MACE-MPA-0 (machine-learned potential) run on tetragonal Al5AgNi4 [P4/mmm, No. 123], (110)-oriented surface, d_slab = 8.1 Å finished: surface energy = 1.4 J/m²
DFT-PBEsol run on orthorhombic SnCsF3 [Pnma, No. 62], (010)-oriented surface, d_slab = 6.8 Å finished: surface energy = 0.2 J/m²
DFT-HSE06 run on orthorhombic Ba4AsSe2 [Cmcm, No. 63], (110)-oriented surface, d_slab = 8.7 Å (remark: doubtful: it includes the strain energy of another functional's geometry) finished: surface energy = 0.4 J/m²
DFT-r2SCAN run on URuGa [P-62m], (10-10) surface, 5.8 Å film finished: surface energy = 1.6 J/m²
DFT-PBEsol run on Al2PAs [Pca21], (100) surface, 10.2 Å film finished: surface energy = 0.7 J/m²
DFT-r2SCAN run on monoclinic BiCaS2Br [C2/m, No. 12], (010)-oriented surface, d_slab = 6.0 Å finished: surface energy = 0.7 J/m²
HISS+SOC run on trigonal VNb2TaC2 [P3m1, No. 156], (11-20)-oriented surface, d_slab = 9.2 Å (remark: doubtful: it includes the strain energy of another functional's geometry) finished: surface energy = 3.6 J/m²
DFT (LDA) run on orthorhombic AlHg2KS4 [I222, No. 23], (001)-oriented surface, d_slab = 12.7 Å (remark: doubtful: it includes the strain energy of another functional's geometry) finished: surface energy = 0.2 J/m²